Within the RPA on a set of vacancies (on r2SCAN's orbitals, as a correction to PBEsol), ScTi2Al3 in Cmmm is found to have a mean formation energy of a set of vacancies (RPA-corrected) of 1.58 eV.

tetragonal Ba4AgHgGeSb in #123 was studied in r²SCAN, where its E_f equals -0.74 eV atom⁻¹.

rhombohedral ScZrC in #146 was studied in r²SCAN, where its total magnetic moment per atom equals 0.00 μ_B/atom.

orthorhombic Sc12Co2IrInSi2 in #71 was studied in r²SCAN (remark: the magnetic order is undecided), where its max. atomic moment equals 0.73 μ_B, its saturation magnetic polarisation J_s equals 0.00 T, its Fermi-level spin polarization magnitude equals 0.00 % and its energy advantage of parallel spin alignment over the best alternative arrangement equals -2 meV per magnetic atom.